{"formula": "rhombohedral Zn₃MgGe₂O₈", "sg": "R3̄m", "xc": "DFT-HSE06", "formation enthalpy [eV atom⁻¹]": -1.84}
{"formula": "monoclinic ordered TaSi₀.₅Ge₀.₅", "sg": "P2/m", "xc": "DFT-PBEsol", "formation enthalpy [eV atom⁻¹]": -0.21}
{"formula": "tetragonal CrMoN", "sg": "P4/nmm", "xc": "OFR2", "formation enthalpy [eV atom⁻¹]": -0.39}
{"formula": "orthorhombic Ga₃La", "sg": "Pmmn", "xc": "SOGGA", "formation enthalpy [eV atom⁻¹]": -0.59}
{"formula": "tetragonal ordered SrGa₁.₅Al₂.₅", "sg": "P4̄m2", "xc": "DFT-r2SCAN", "formation enthalpy [eV atom⁻¹]": -0.37}
{"formula": "tetragonal Zn₂Hg₂CdSe₅", "sg": "I4̄m2", "xc": "DFT-PBEsol", "formation enthalpy [eV atom⁻¹]": -0.45}
{"formula": "Lu2AgSn", "sg": "Fm-3m", "xc": "SCAN", "remark": "doubtful: it includes the strain energy of another functional's geometry", "formation enthalpy [eV atom⁻¹]": -0.50}
{"formula": "monoclinic Nb₂Ag₄TlKS₈", "sg": "Pm", "xc": "DFT-r2SCAN", "remark": "doubtful: it relaxed to a cell whose proportions differ from the given one's by over 8%", "formation enthalpy [eV atom⁻¹]": -0.76}
{"formula": "monoclinic Ga₂Se₃", "sg": "C2/m", "xc": "DFT (LDA)", "formation enthalpy [eV atom⁻¹]": -0.48, "observed": "Ga2Se3 (cubic, F-43m): formation enthalpy = -408.8 kJ/mol, or -0.8474 eV/atom (298 K)"}
{"formula": "TiAlGe", "sg": "P-62m", "xc": "rSCAN", "formation enthalpy [eV atom⁻¹]": -0.35}
{"formula": "monoclinic Ba₅N₂S₂", "sg": "C2/m", "xc": "mBEEF", "formation enthalpy [eV atom⁻¹]": -1.33}
{"formula": "VMn3In2C2", "sg": "P3m1", "xc": "DFT (LDA)", "remark": "doubtful: it includes the strain energy of another functional's geometry", "formation enthalpy [eV atom⁻¹]": -0.05}
{"formula": "LaAu2Ag2", "sg": "I4/mmm", "xc": "DFT-PBEsol", "formation enthalpy [eV atom⁻¹]": -0.41}
{"formula": "CaPb2MoO6", "sg": "C2/m", "xc": "MS-PBEl", "formation enthalpy [eV atom⁻¹]": -1.78}
{"formula": "cubic CuMoV₂", "sg": "Fm3̄m", "xc": "DFT-PBEsol", "formation enthalpy [eV atom⁻¹]": 0.11}
{"formula": "hexagonal AuAgLi₆O₂", "sg": "P6̄m2", "xc": "DFT-r2SCAN", "formation enthalpy [eV atom⁻¹]": -1.06}
{"formula": "trigonal WVP₂", "sg": "P3̄m1", "xc": "DFT-HSE06", "formation enthalpy [eV atom⁻¹]": -0.72}
{"formula": "monoclinic In₃ZnSr₂", "sg": "Cm", "xc": "DFT-r2SCAN", "formation enthalpy [eV atom⁻¹]": -0.53}
{"formula": "orthorhombic Al₂PtIr", "sg": "Cmmm", "xc": "DFT-PBEsol", "formation enthalpy [eV atom⁻¹]": -0.93}
{"formula": "trigonal Zn₅Ca₃S₅Se₃", "sg": "P3m1", "xc": "LAK", "remark": "doubtful: it includes the strain energy of another functional's geometry", "formation enthalpy [eV atom⁻¹]": -1.36}
{"formula": "TaMo2N3", "sg": "R32", "xc": "OFR2", "formation enthalpy [eV atom⁻¹]": -0.83}
{"formula": "orthorhombic In₂ScN₃", "sg": "Imm2", "xc": "PET-OMat-S (machine-learned potential)", "formation enthalpy [eV atom⁻¹]": -0.52}
{"formula": "tetragonal W₂HfTa₃", "sg": "P4/mmm", "xc": "DFT-HSE06", "formation enthalpy [eV atom⁻¹]": 0.00}
{"formula": "tetragonal Al₂IrMo₃Ta₂", "sg": "P4mm", "xc": "DFT-HSE06", "remark": "doubtful: it includes the strain energy of another functional's geometry", "formation enthalpy [eV atom⁻¹]": -0.28}